DFT results

Crystal  Space group  Case  Functional  Result
chalcopyrite LiInSe$_{2}$  -  -  GGA-PBE  formation energy per atom -0.9 eV atom⁻¹
monoclinic ThCI  C2/m  -  r2SCAN+rVV10  magnetization M 0.0 μB/atom
Ce1 Co2 P2  No. 129  -  r²SCAN  calculated density 7.48 g/cm³; cohesive energy of the solid 5.07 eV atom⁻¹; N(E$_{F}$) 0.388 per eV per atom
monoclinic CaGeIrO$_{5}$  C2/c  -  r²SCAN  theoretical bandgap energy 0.2 eV
orthorhombic Li$_{3}$Cu$_{5}$GaGe$_{3}$  Imm2  -  r²SCAN  calculated density 6.65 g/cm³; energy relative to the most stable decomposition products 103 meV/atom; cohesive energy of the solid 3.34 eV atom⁻¹; N(E$_{F}$) 0.19 per eV per atom
Sr2TeOF6  Cc  -  HSE  theoretical E$_{g}$ (direct) 5.85 eV
monoclinic Na$_{4}$CaMo$_{2}$S$_{6}$  C2/m  -  r²SCAN  average volume per atom 22 Å^3/atom
cubic Cs$_{2}$NaIrF$_{6}$  Fm$\bar{3}$m  gap: G0W0, wavelength: 589, thickness: 500  PBE with spin-orbit coupling, by independent particles and with the shift to G0W0's gap, at 589 nm  refractive index n at 589 nm with SOC (below the direct band gap) 1.57; birefringence Δn at 589 nm for a photon energy below the direct gap with spin-orbit coupling included 0.000
tetragonal Cr$_{2}$AsO$_{6}$  P4$_{2}$/mnm  -  GGA-PBE  average volume per atom 10 Å^3/atom
tetragonal CeOs$_{2}$Si$_{2}$  I4/mmm  -  GGA-PBE  rigidity modulus 83 GPa; Young's modulus E 213 GPa
orthorhombic Ca$_{3}$Mn$_{2}$FeGe$_{3}$  Pmmn  -  r²SCAN  average volume per atom 21 Å^3/atom
MgF2·4H2O  I4/m  -  G₀W₀@r2SCAN  minimum vertical band gap from one-shot GW with spin-orbit coupling 10.01 eV; theoretical G₀W₀+SOC gap difference E$_{g}$(direct) − E$_{g}$(fundamental) 0.10 eV